Calculated properties

| Compound | Symmetry | System | Method | Result |
|---|---|---|---|---|
| Pb2Mg2Sn2Te3Se3 | Pc | superlattice with a 2 + 2 repeat | rMS-RPBEl | reciprocal of the direction-averaged inverse hole effective mass 0.202 m₀ |
| Sr2OTe | P4/nmm | - | PBEsol | volume 26.5 Å3/atom |